{"compound": "Sr2Mg(OH)6", "space_group": "P21/c, No. 14", "method": "r2SCAN shifted to the HSE06 gap", "optical absorption edge at 1 μm⁻¹ (direct transitions only) [eV]": 6.46, "theoretical onset energy in excess of the band gap E_g [eV]": 0.07, "optical absorption edge at 10 μm⁻¹ (direct transitions only) [eV]": 7.30, "direct optical absorption coefficient α at λ = 589 nm [per μm]": 0.00, "ideal solar cell efficiency η (thickness L = 0.5 μm, direct absorption) [%]": 0.0}
{"compound": "CuGa2Te3I", "space_group": "Cm", "method": "HSE", "theoretical bandgap [eV]": 1.32}